Computed values

compound; case; functional; remark; result
reaction Ru(chd)(CO)3* + O* → Ru(CO)3* + cyclo[CH(O)CH2CH2CHCHCH]* on Ru(0001) precovered with 5.0 O per nm²; 1.59 nm² cell, chd: 1,3-cyclohexadiene; RPBE//rev-vdW-DF2; "the layer rearranges into a higher form than its reference, and a lower one may exist; only an estimate, as no saddle converged"; ΔE‡ from the separately adsorbed reactants 3.16 eV
gas-phase dissociation SnMe(NH2)2 → Sn(NH2)2 + CH3; -; r²SCAN-D4//ωB97X-D3(BJ); not checked against measurements; bond cleavage energy at 0 K 0.82 eV
a Si dangling bond (backed by three O) near the interface of SiO2 on the polar faces of 4H-SiC; 4.6 Å into the amorphous SiO2 from interface 1, the Si face, (0001), of 4H-SiC against SiO2, total charge 0, reaction: Si• + H2O → Si-OH + H; r²SCAN+rVV10; "one path at one site in one model; not checked against measurements"; "formation energy of the initial state from the neutral dangling bond and gas-phase H2O -0.45 eV; final-state energy on the reaction path, measured from the unreacted neutral dangling bond and isolated H2O -0.94 eV"
4H-SiC; substitutional P on the Si site next to a C-site vacancy (P_{Si}–V_{C}), S = 1/2 defect in 4H, Q = 0, occupying C_k and Si_k, ~Cs symmetry; DD-PBE0 on HSE06 geometries; -; "total spin population on the C atoms 0.29 electrons; total spin population on the P atoms 0.03 electrons; total spin population on the Si atoms 0.68 electrons"